Computed values

| Compound | Symmetry | System | Method | Energy of substitution [eV] |
|---|---|---|---|---|
| Ca2Ru2O7 | I41/amd | Se substituting for O (next to 4 Ca), 1 in 28 | PBEsol | 4.6 |